monoclinic C$_{8}$H$_{16}$Au$_{2}$N$_{8}$Zn (No. 12); r2SCAN+rVV10; nearest neighbours (N–H): 1.02 Å; nearest neighbours (C–H): 1.09 Å; nearest neighbours (C–N): 1.16 Å; nearest neighbours (Au–C): 1.98 Å; nearest neighbours (Zn–N): 2.13 Å
SrFe(PO4)F2 (P21/c); r2SCAN+U shifted to the HSE06 gap; refractive index at long wavelengths: 1.72; electronic permittivity: 2.96; refractive index at 589 nm: 1.75; birefringence at long wavelengths: 0.094; birefringence at 589 nm: 0.116; Abbe number: 27
tetragonal Cu$_{9}$Au$_{2}$Zn (No. 123); r²SCAN; reflectance (450 nm): 55 %; reflectance (550 nm): 66 %; reflectance (633 nm): 77 %; reflectance (650 nm): 81 %
orthorhombic Mn$_{2}$Si$_{2}$O$_{7}$ (No. 63); r2SCAN+U; log moment slope with log volume: 0.11; hydrostatic bulk modulus: 86.7 GPa
α-BeH$_{2}$ (No. 72); r²SCAN; electron mass (along a): 0.25 m_e; electron mass (along c): 1.3 m_e; electron mass (along b): 1.5 m_e
monoclinic AcPdScTe$_{3}$ (No. 11); r2SCAN+rVV10; mean Bader basin volume (Pd): 20.8 Å³; mean Bader basin volume (Sc): 11.7 Å³; mean Bader basin volume (Ac): 26.1 Å³; mean Bader basin volume (Te): 36.9 Å³
tetragonal ZrZnGe$_{2}$ (No. 129); r²SCAN; states at the Fermi level: 0.14 per eV per atom
orthorhombic CeAcTaN$_{4}$ (No. 63); r²SCAN; electron mass (along a): 1.6 m_e; electron mass (along c): 1.8 m_e